First-principles data

compound & case & theory & W-Cl distance at the transition state (a bond that the reaction forms) [Å] & W-Cl distance at the transition state (a bond that the reaction breaks, shorter of two) [Å] & W-Cl distance at the transition state (a bond that the reaction breaks, longer of two) [Å] & lower bound on the transition state's imaginary frequency [cm-1] \\
\hline
W(110) with 3.5 Cl per nm² on its terrace & etch step *WOCl2 + *Cl → WOCl3(g) (the W is an adatom, and takes Cl from the terrace), 1.13 nm² cell & r2SCAN+rVV10 & 2.55 & 3.41 & 4.90 & 43 \\